Calculated properties

formula; system; theory; remark; result
amorphous InGaZnO4 of low density (5.53 g/cm³); "Ga atom (neighbours O at 1.83, 1.84, 1.86 and 1.91 Å; nearest metal In at 3.02 Å; 5.27 Å from the defect) at an O vacancy holding one H (charge 0; as H on metal; the missing O was bonded to 1 In and 2 Zn; nearest metals Zn at 1.5 Å, Zn at 2.2 Å, In at 2.3 Å, Ga at 3.0 Å and Zn at 3.4 Å)"; LAK on r²SCAN geometries; "not checked against measurements; a learned potential made the glass; it may ionize in a larger cell; the isotropic part lacks core polarization; this form is never the stable one in HSE06"; "⁶⁹Ga Fermi-contact hyperfine constant 45.5 MHz; principal value of A(⁶⁹Ga) with the smallest magnitude 43.2 MHz; ⁶⁹Ga hyperfine tensor eigenvalue of second-largest magnitude 43.3 MHz; largest-magnitude principal value of the ⁶⁹Ga hyperfine tensor 50.0 MHz"
amorphous Ga2O3; metal with the most spin at an O vacancy (charge +1); r2SCAN; "not checked against measurements; a learned potential made the glass; this method's Ga and In couplings were 30 to 70% too small in two measured radicals; the isotropic part lacks core polarization; such forms are almost never the stable ones; some sites may ionize in a larger cell; some sites aren't minima in HSE06"; "mean ⁶⁹Ga Fermi-contact hyperfine coupling across 36 sites where that is Ga 2653 MHz; isotropic ⁶⁹Ga hyperfine coupling, lowest of 36 sites where that is Ga 987 MHz; A_iso(⁶⁹Ga), maximum over 36 sites where that is Ga 5207 MHz; scatter (1σ) of the isotropic ⁶⁹Ga hyperfine coupling over 36 sites where that is Ga 1040 MHz; isotropic ⁶⁹Ga hyperfine coupling (mean over the 9 sites where it's bonded to 4 O) 1890 MHz"